DFT results

1. Mg6S5Se in P3m1, +2% isotropic strain within the (10-10) plane: LDA directionally averaged hole effective mass (harmonic mean) 0.609 m0
2. GePb in I-4m2: TPSS density of states N(E) averaged over approximately EF ± 0.2 eV 0.542 states/eV per atom, mean Fermi speed 11.40 10⁵ m/s
3. Mo3S8W in P-6m2, +1% isotropic strain within the (0001) plane: GFN1-xTB (tight binding) (remark: doubtful: it relaxed to a cell whose proportions differ from the given one's by over 8%) cell volume per atom 17.9 Å³/atom
4. Mo4Se7Te in Pm, +4.5% isotropic strain within the (001) plane: r2SCAN+rVV10 directionally averaged hole effective mass (harmonic mean) 0.698 m0